With RPA@r2SCAN, we obtain for Ag2AsN4P (I-4) an AgPN2–AgAsN2 mixing energy (I-42d endmembers as reference) of 6.103 meV atom⁻¹.